DFT results

Crystal & Symmetry & System & Theory & Remark & Result \\
\hline
monoclinic selenium monosulfide & C2, #5 & - & r2SCAN with spin–orbit coupling & - & Seebeck coefficient S of the undoped material at 900 K -179 μV K⁻¹ \\
orthorhombic LaOS & Cmce, #64 & - & r²SCAN & - & upper limit of the phonon spectrum 508 1/cm; highest zone-centre LO frequency 508 1/cm; average phonon frequency ⟨ω⟩ 238 1/cm; Debye temperature from the mean phonon frequency 456 K; maximum phonon gap width Δω_max 14 1/cm; ZPVE 44.2 meV atom⁻¹ \\
rhombohedral CaPdF6 & R-3m, #166 & - & r²SCAN & has imaginary modes; without LO-TO splitting & ω_max(Γ) 610 1/cm \\
monoclinic dilithium naphthalenedicarboxylate & P2_1/c, #14 & hole transport & r2SCAN with spin–orbit coupling & - & Seebeck coefficient S at T = 300 K and doping concentration 1e+18 cm⁻³ 716 μV K⁻¹; Seebeck coefficient S at T = 300 K and doping concentration 1e+19 cm⁻³ 517 μV K⁻¹; Seebeck coefficient S at T = 300 K and doping concentration 1e+20 cm⁻³ 318 μV K⁻¹; Seebeck coefficient S at T = 300 K and doping concentration 1e+21 cm⁻³ 118 μV K⁻¹ \\
TiSn3O8 & Immm & - & r²SCAN & - & mean LO phonon frequency ω_LO 77 meV \\
monoclinic Ba4Bi2O & P2_1/m, #11 & hole transport & r2SCAN with spin–orbit coupling & The undoped crystal's own electrons and holes change the coefficient by 10 μV/K or more up to 10¹⁸ per cm³ at 600 K and up to 10¹⁹ at 900 K, and the second set's often at heavier doping and lower temperature too. Those values hang on the gap, and on giving electrons and holes the same relaxation time. r2SCAN usually makes a gap too narrow. HSE06 gives these bands a gap of 0.61 eV & Seebeck coefficient S at T = 900 K and doping concentration 1e+18 cm⁻³ 38 μV K⁻¹; Seebeck coefficient S at T = 900 K and doping concentration 1e+19 cm⁻³ 366 μV K⁻¹; Seebeck coefficient S at T = 900 K and doping concentration 1e+20 cm⁻³ 222 μV K⁻¹; Seebeck coefficient S at T = 900 K and doping concentration 1e+21 cm⁻³ 62 μV K⁻¹ \\
cubic RhSbS & P2_13, #198 & - & r²SCAN & signs depend on the cell's orientation & EO coefficient r41 0.66 pm/V \\
monoclinic Ca5GeBr12 & C2/m, #12 & - & r2SCAN+rVV10 & - & u_rms(Ca) along a at 298 K 0.124 Å; u_rms(Ca) along b at 298 K 0.124 Å; root mean square atomic displacement (Ca, ∥ c, 298 K) 0.195 Å; u_rms(Ge) along a at 298 K 0.131 Å; u_rms(Ge) along b at 298 K 0.132 Å; root mean square atomic displacement (Ge, ∥ c, 298 K) 0.172 Å \\
orthorhombic Cs2MnV2O6Br2 & Cmm2, #35 & - & r2SCAN+U & - & net spin moment 0.00 Bohr magnetons per atom \\
rhombohedral AlSiS & R-3m, #166 & - & HSE06 with spin–orbit coupling & - & thermopower of the undoped material at 900 K assuming DOS-proportional scattering 387 μV K⁻¹ \\
hexagonal LaPd5 & P6/mmm, #191 & - & r²SCAN & - & energy below which phonons contribute half of the electrical resistivity at 77 K 6.7 meV \\
monoclinic GeSi2Se6 & C2/c, #15 & at 600 K & r2SCAN+rVV10 & - & lattice thermal conductivity κ_L in the a direction 1.1 W m-1 K-1; b-direction phonon thermal conductivity k_ph 0.85 W m-1 K-1; lattice thermal conductivity κ_l in the c direction 0.86 W m-1 K-1 \\
half-Heusler TiPtSn & - & electrons in the conduction band & r2SCAN with spin–orbit coupling & The undoped crystal's own electrons and holes change the coefficient by 10 μV/K or more up to 10¹⁸ per cm³ at 600 K and up to 10¹⁹ at 900 K, and the second set's often at heavier doping and lower temperature too. Those values hang on the gap, and on giving electrons and holes the same relaxation time & Seebeck coefficient S at T = 900 K and doping concentration 1e+18 cm⁻³ -71 μV K⁻¹; Seebeck coefficient S at T = 900 K and doping concentration 1e+19 cm⁻³ -507 μV K⁻¹; Seebeck coefficient S at T = 900 K and doping concentration 1e+20 cm⁻³ -424 μV K⁻¹; Seebeck coefficient S at T = 900 K and doping concentration 1e+21 cm⁻³ -237 μV K⁻¹ \\
rhombohedral RbScO2 & R-3m, #166 & at 300 K & r²SCAN & - & cubic anharmonic force as a percentage of the harmonic force at classical thermal displacements 16; Γ_4ph as a percentage of Γ_total for heat-carrying phonons 10; percentage of κ_lat carried by phonon coherences 2 \\
cubic Ga7AlAs8 & F-43m, #216 & - & HSE06 with spin–orbit coupling & - & Seebeck coefficient S of the undoped material at 900 K -478 μV K⁻¹ \\
monoclinic CaAl2SiO6 & Cc, #9 & hole transport & r2SCAN with spin–orbit coupling & The holes are so heavy that they may hop rather than move in bands, which the calculation assumes & largest ratio of power factor to scattering time at 300 K 8.5 ×10¹⁰ W/(m K² s); largest ratio of power factor to scattering time at 600 K 10 ×10¹⁰ W/(m K² s); largest ratio of power factor to scattering time at 900 K 10 ×10¹⁰ W/(m K² s) \\
tetragonal Li2SrSnS4 & I-42m, #121 & at 300 K & r²SCAN & - & lattice thermal conductivity along the a axis within a single 100 nm grain 2.1 W m-1 K-1; phonon thermal conductivity in the b direction inside one 100 nm grain 2.1 W m-1 K-1; lattice thermal conductivity κ_L of an individual 100 nm crystallite along the c axis 1.6 W m-1 K-1 \\
orthorhombic CuNi3O4 & Cmmm, #65 & at 300 K & r2SCAN+U & - & cubic anharmonic force as a percentage of the harmonic force at classical thermal displacements 18; Γ_4ph as a percentage of Γ_total for heat-carrying phonons 13; percentage of κ_lat carried by phonon coherences 3 \\
tetragonal Y2CdGe2 & P4/mbm, #127 & hole transport & HSE06 with spin–orbit coupling & - & largest ratio of power factor to scattering time at 600 K 0.066 ×10¹⁰ W/(m K² s); largest ratio of power factor to scattering time at 900 K 0.92 ×10¹⁰ W/(m K² s) \\
CaCrSi4O10 & P4/ncc & - & r2SCAN+U & - & root mean square atomic displacement (Ca, ∥ c, 298 K) 0.092 Å; r.m.s. amplitude of thermal vibration of Ca transverse to the c-axis at T = 298 K 0.090 Å; root mean square atomic displacement (Cr, ∥ c, 298 K) 0.104 Å; r.m.s. amplitude of thermal vibration of Cr transverse to the c-axis at T = 298 K 0.068 Å; root mean square atomic displacement (Si, ∥ c, 298 K) 0.082 Å; r.m.s. amplitude of thermal vibration of Si transverse to the c-axis at T = 298 K 0.072 Å \\
Si(SeO3)2 & P21/c & - & r²SCAN & - & square root of the per-axis mean-square displacement (MSD) of Si at 298 K 0.071 Å; square root of the per-axis mean-square displacement (MSD) of Se at 298 K 0.075 Å; square root of the per-axis mean-square displacement (MSD) of O at 298 K 0.089 Å \\
rhombohedral MoTeO6 & R-3, #148 & hole transport & HSE06 with spin–orbit coupling & - & largest ratio of power factor to scattering time at 300 K 21 ×10¹⁰ W/(m K² s); largest ratio of power factor to scattering time at 600 K 43 ×10¹⁰ W/(m K² s); largest ratio of power factor to scattering time at 900 K 58 ×10¹⁰ W/(m K² s) \\
trigonal Ba3SrSn2O6 & P-3m1, #164 & - & r²SCAN & - & calculated lowest direct bandgap 2.63 eV; bandgap calculated with spin–orbit coupling (SOC) 2.28 eV \\
orthorhombic BaMg2Se3 & Immm, #71 & at 600 K & r2SCAN+rVV10 & - & 50% thermal conductivity accumulation frequency at 100 nm grain size 73 1/cm; 90% thermal conductivity accumulation frequency at 100 nm grain size 206 1/cm \\